DFT results

We ran HSEsol on the (10-10) surface of FeCo3Ni8 (P-31m) (3.7 Å film) (remark: doubtful: it includes the strain energy of another functional's geometry) and found that its surface energy is 2.08 J/m².

We ran GW (G0W0 from PBE) on a neutral O-site vacancy (4-fold site) in Na2Li2HfO4 (C2/m) (periodic cell with 27 atoms) and found that its theoretical widest gap near the Fermi level is 2.695 eV and its theoretical gap between filled and empty levels is 1.748 eV.

When a (001)-oriented NbGa surface (I41/amd) (film thickness 9.8 Å) is calculated with TM (remark: doubtful), the work function is 4.07 eV.

When a Cr dopant on a Mo site (next to 2 Mo, 4 Nb and 2 Ti) in TiNb2Mo5 (I4/mmm) (dopant: Cr, 20%) is calculated with WC, the density of states within about 0.4 eV of the Fermi level is 0.886 states/eV per atom.

We ran DFT (PBEsol) on a (001)-oriented Pt5Ni4 surface (C2/m) (film thickness 15.1 Å) and found that its work function is 5.01 eV.

We ran SCAN+rVV10 on Cd2GeSe4 (I-42m) and found that its mean electron mass is 0.18 electron masses.

We ran r²SCAN+rVV10 on Te2BiAsCl2 (Cm) (remark: doubtful: it includes the strain energy of another functional's geometry) and found that its energy of formation is -0.55 eV per atom.

When Sn substituting for Al in Pt3Al (P4/mbm) (1 in 8) is calculated with DFT (r2SCAN), the substitution energy is 1.65 eV.

When a thin (110)-oriented layer of NbPd2 (thickness ≈ 9 Å, Hf substituted for the outermost Nb) is calculated with DFT (r2SCAN), the density of states within about 0.2 eV of the Fermi level is 0.548 states/eV per atom.

We ran DFT (r2SCAN) on the (010) surface of NbNiGe (Pnma) (7.5 Å film) and found that its work function is 4.58 eV.

We ran hybrid DFT (HSE06) on LuScTa2O8 (P2) and found that its theoretical widest gap near the Fermi level is 5.782 eV and its theoretical gap between filled and empty levels is 5.782 eV.

When BaSr3O8 (Pmm2) is calculated with MGGAC, the reflectance at 589 nm is 6.519 %, the refractive index at 589 nm is 1.686, the extinction coefficient at 589 nm is 0.000, the refractive index at 193 nm is 1.845 and the extinction coefficient at 193 nm is 0.152.

We ran WC on BaAuAl6 (P4/mmm) and found that its density of states within about 0.4 eV of the Fermi level is 0.262 states/eV per atom.

We ran hybrid DFT (HSE06) on the (001) surface of Ti2NbAl9 (Immm) (11.5 Å film) (remark: doubtful: it includes the strain energy of another functional's geometry) and found that its surface energy is 2.01 J/m².

When a (11-20)-oriented LaTlSSe surface (R3m) (film thickness 10.7 Å) is calculated with rMS-RPBEl, the theoretical smallest direct gap is 2.039 eV.

We ran hybrid DFT (HSE06) on a P dopant on a S site (next to 3 W) in a sheet of TaW2SnS8 (1 in every 32 substituted) and found that its work function is 6.04 eV.

When LiFeO2 (Cmcm) is calculated with PET-OMat-S (machine-learned potential), the volume is 9.7 Å³ per atom.

When a (101)-oriented Mn2Co4Ga2C surface (I4/mmm) (film thickness 4.2 Å) is calculated with DFT (PBEsol), the density of states within about 0.2 eV of the Fermi level is 1.058 states/eV per atom, the spin polarisation near the Fermi level is -50.98 % and the largest spin moment on one atom is 2.912 μB.

We ran HSE06+D3(BJ) on a neutral Se vacancy (site 3 of 7) in Sn3GeSSe7 (P3m1) (48-atom cell, from the pure elements) (remark: doubtful: it includes the strain energy of another functional's geometry) and found that its defect formation energy is 1.27 eV.

When a S dopant on an O site in rutile WO2 (P42/mnm) (dopant: S, 12.5%) is calculated with r²SCAN-L (remark: doubtful: the cells may differ in a second way, such as a distortion that only some of them made, so their differences needn't come from the stated change), the density of states within about 0.4 eV of the Fermi level is 0.316 states/eV per atom.

We ran DFT (r2SCAN) on a Cl dopant on a N site in B1 GaN (1 in every 27 substituted) and found that its lattice constant a is 4.271 Å, its mean distance from the doped site to its 6 nearest neighbours is 2.363 Å and its change in volume per atom is 3.916 %.

When a neutral Al vacancy in a sheet of AlSCl (36-atom cell) is calculated with hybrid DFT (HSE06) (remark: doubtful), the net spin moment of the cell is 3 μB.

We ran hybrid DFT (HSE06) on Ti8C2N3 (C2/m) and found that its density of states within about 0.4 eV of the Fermi level is 0.392 states/eV per atom.

When RbAlS2 (C2/c) is calculated with DFT (PBEsol), the transverse speed of sound in a polycrystal is 1.832 km/s and the elastic Debye temperature is 200.9 K.